Crystal  Space group  Theory  Result
Sr4SnRuO8  P4/mmm  r2SCAN meta-GGA  daylight through a 10 nm film 87 %; width of hyperbolic range 0.62 eV; mean interband ε2 from 800 to 2500 nm 0.00
BaSrNi2P2  P-3m1  r2SCAN meta-GGA  daylight through a 10 nm film 51 %; width of hyperbolic range 0.57 eV; mean interband ε2 from 800 to 2500 nm 14
potassium lead sulfide K5Pb2S5  No. 12  r2SCAN+rVV10  daylight through a 10 nm film 78 %; width of hyperbolic range 0.29 eV; mean interband ε2 from 800 to 2500 nm 3.4
3C-Ag  -  r2SCAN meta-GGA  daylight through a 10 nm film 60 %; mean interband ε2 from 800 to 2500 nm 0.00
barium yttrium selenide Ba2YSe3  No. 164  r2SCAN+rVV10  daylight through a 10 nm film 94 %; width of hyperbolic range 0.19 eV; mean interband ε2 from 800 to 2500 nm 8.2
Ba-Ca-Au compound BaCaAu2  No. 38  r2SCAN meta-GGA  daylight through a 10 nm film 57 %; width of hyperbolic range 0.00 eV; mean interband ε2 from 800 to 2500 nm 26
Sr2PtAg  Amm2  r2SCAN meta-GGA  daylight through a 10 nm film 40 %; width of hyperbolic range 0.00 eV; mean interband ε2 from 800 to 2500 nm 11
ytterbium hydride YbH2  No. 225  r2SCAN meta-GGA  daylight through a 10 nm film 87 %; mean interband ε2 from 800 to 2500 nm 9.9
Ca-Ag-Zn compound Ca5Ag2Zn  No. 140  r2SCAN meta-GGA  daylight through a 10 nm film 50 %; width of hyperbolic range 0.00 eV; mean interband ε2 from 800 to 2500 nm 37
rubidium sodium lead fluoride Rb3NaPb2F9  No. 164  r2SCAN meta-GGA  daylight through a 10 nm film 97 %; width of hyperbolic range 0.47 eV; mean interband ε2 from 800 to 2500 nm 1.1
Sc-Mg-Pd-Au compound Sc3Mg3PdAu2  No. 189  r2SCAN meta-GGA  daylight through a 10 nm film 33 %; width of hyperbolic range 0.00 eV; mean interband ε2 from 800 to 2500 nm 38
Rb2MgGaSb2  Ibam  r2SCAN+rVV10  daylight through a 10 nm film 40 %; width of hyperbolic range 0.56 eV; mean interband ε2 from 800 to 2500 nm 1.2
calcium hafnium zirconium nitride CaHf2Zr3N6  No. 12  r2SCAN meta-GGA  daylight through a 10 nm film 77 %; width of hyperbolic range 0.00 eV; mean interband ε2 from 800 to 2500 nm 27
magnesium palladium silicide Mg2Pd3Si2  No. 160  r2SCAN meta-GGA  daylight through a 10 nm film 52 %; width of hyperbolic range 0.00 eV; mean interband ε2 from 800 to 2500 nm 28
Ca-Sc-Al compound CaScAl  No. 194  r2SCAN meta-GGA  daylight through a 10 nm film 33 %; width of hyperbolic range 0.00 eV; mean interband ε2 from 800 to 2500 nm 38
Y4AuO7  C2/m  r2SCAN meta-GGA  daylight through a 10 nm film 96 %; width of hyperbolic range 1.35 eV; mean interband ε2 from 800 to 2500 nm 0.00